Calculated properties

r2SCAN+rVV10 gives one H2 molecule in a-MgAl₂O₄ (at one cell's bottleneck, in a ring of 2 Al, 2 Mg and 4 O atoms, centred 1.86 Å from the nearest atom of the undisturbed glass, closest contact H to O 1.84 Å, at the transition state) (remark: a learned potential made the glass) a Bader charge of the molecule of -0.07 e, a bond length in the molecule of 0.747 Å, a largest displacement of an atom of the glass of 0.36 Å and a strain energy of the glass of 0.41 eV.
r2SCAN+rVV10 gives one Cl2 molecule in regular-density glassy SiO₂ (structure created by bond switching) (at one cell's lowest site, centred 3.1 Å from the nearest atom of the undisturbed glass, closest contact Cl to O 2.68 Å, at rest) (remark: the glass is a bond-switching model) a Bader charge of the molecule of -0.01 e, a bond length in the molecule of 1.986 Å, a largest displacement of an atom of the glass of 0.06 Å and a strain energy of the glass of 0.01 eV.
r2SCAN+rVV10 predicts that one HCl molecule in amorphous GeSe2 (at one cell's bottleneck, centred 1.69 Å from the nearest atom of the undisturbed glass, closest contact H to Se 2.20 Å, at the transition state) (remark: a learned potential made the glass; the gas only turns or shifts at the saddle; the barrier is only a lower bound for its path; a lower path may be missing; the top is approximate, as no saddle converged) has a Bader charge of the molecule of -0.07 e, a bond length in the molecule of 1.325 Å, a largest displacement of an atom of the glass of 1.69 Å, a strain energy of the glass of 0.87 eV and a strain energy that stays once the gas is removed of 0.37 eV.
r2SCAN+rVV10 gives one H2 molecule in a-LaAlO₃ (at one cell's lowest site, centred 2.34 Å from the nearest atom of the undisturbed glass, closest contact H to O 2.10 Å, at rest) (remark: a learned potential made the glass) a Bader charge of the molecule of -0.03 e, a bond length in the molecule of 0.760 Å, a largest displacement of an atom of the glass of 0.21 Å and a strain energy of the glass of 0.06 eV.
r2SCAN+rVV10 gives one H2O molecule in amorphous TiSi2O6 (at one cell's bottleneck, in a ring of 1 Ti, 5 Si and 6 O atoms, centred 1.7 Å from the nearest atom of the undisturbed glass, closest contact H to O 1.68 Å, at the transition state) (remark: a learned potential made the glass) a Bader charge of the molecule of 0.01 e, a longest bond length in the molecule of 0.983 Å, a largest displacement of an atom of the glass of 0.79 Å and a strain energy of the glass of 1.26 eV.
r2SCAN+rVV10 predicts that one triplet O2 molecule in amorphous ZrO2 (at one cell's bottleneck, in a ring of 4 Zr and 4 O atoms, centred 1.43 Å from the nearest atom of the undisturbed glass, closest contact O to O 2.07 Å, at the transition state) (remark: a learned potential made the glass; the search can miss sites where the gas takes an electron or reacts; for the intact gas, which may also react with the glass; the gas is partly an ion, which semilocal DFT favours; some of the gas's spin passes to the glass; a lower path may be missing) has a Bader charge of the molecule of -0.55 e, a share of the free molecule's spin that stays on it of 0.65, a bond length in the molecule of 1.325 Å, a largest displacement of an atom of the glass of 0.88 Å and a strain energy of the glass of 2.04 eV.
r2SCAN+rVV10 gives one H2 molecule in a-Zr₂Al₂O₇ (at one cell's lowest site, centred 2.38 Å from the nearest atom of the undisturbed glass, closest contact H to O 2.11 Å, at rest) (remark: a learned potential made the glass; for the intact gas, which may also react with the glass) a Bader charge of the molecule of -0.02 e, a bond length in the molecule of 0.752 Å, a largest displacement of an atom of the glass of 0.07 Å and a strain energy of the glass of 0.04 eV.
r2SCAN+rVV10 predicts that one NO molecule in amorphous SiO2 with one OH group to six Si (modelled as Si36O75H6) (at one cell's bottleneck, in a ring of 10 Si and 10 O atoms, centred 2.34 Å from the nearest atom of the undisturbed glass, closest contact N to O 2.51 Å, at the transition state) (remark: the glass is a bond-switching model; the search can miss sites where the gas takes an electron or reacts) has a Bader charge of the molecule of -0.04 e, a share of the free molecule's spin that stays on it of 0.97, a bond length in the molecule of 1.166 Å, a largest displacement of an atom of the glass of 0.56 Å and a strain energy of the glass of 0.20 eV.